Computed values

At the r2SCAN+rVV10 level, the reaction O-Zr(NEtMe)3* + H → O-Zr(NEtMe)2(NMeCHMe)* + H2 (hydrogen abstraction by a radical; following O-H* + Zr(NEtMe)4 → O-Zr(NEtMe)3* + HNEtMe; the grafted Zr is bonded to one O and one OH of the surface) on α-cristobalite SiO<sub>2</sub>(101) at a hydroxyl coverage of 4.9 nm⁻² (one OH per silanol Si) (1.63 nm² supercell) shows an energy of the slab's highest occupied state with respect to vacuum prior to reaction of -4.76 eV, a slab LUMO energy relative to vacuum before the reaction step of -1.18 eV, a post-reaction HOMO level of the slab relative to E<sub>vac</sub> (any gaseous by-product removed) of -3.12 eV and an E<sub>LUMO</sub> − E<sub>vac</sub> of the slab after reaction, with any gaseous byproduct removed of -1.59 eV.

According to r2SCAN+rVV10, a cluster of 5 Pd atoms on the clean rutile TiO<sub>2</sub>(110) surface (minimum-energy piled-up or vertical arrangement) (remark: depends on the slab's thickness) has a minimum Pd-Pd interatomic distance in the cluster of 2.53 Å, a shortest distance to a surface O atom of 2.15 Å, an overall charge state of the cluster from Bader charge analysis of 0.56 e, a net Hirshfeld spin moment of the cluster of 2.0 Bohr magnetons and a cluster adhesion energy referenced to the unrelaxed gas-phase cluster in its supported shape (positive means bound) of 5.24 eV.

According to rev-vdW-DF2//r2SCAN+rVV10, the reaction Sn(SCH3)* + CH3SH(g) → Sn(SCH3)2* + H* (on O) at a top Sn atom (originally bonded to 5 O) on clean rutile SnO<sub>2</sub>(110) surface (1.29 nm² surface cell) (remark: not checked against measurements; a state may be metastable; sensitive to the slab's thickness) has an energy of reaction for ligand uptake of -0.75 eV.

At the PW6B95-D3(BJ)//ωB97X-D3(BJ) level, the gas-phase abstraction Ti(N(CH3)2)2Cl2 + CH3 → Ti(CH3NCH2)(N(CH3)2)Cl2 + CH4 (remark: the same calculation in ωB97M-V missed its lab check on transition metals' reaction enthalpies) shows an enthalpy change of the reaction at 298 K of -122.6 kJ mol⁻¹.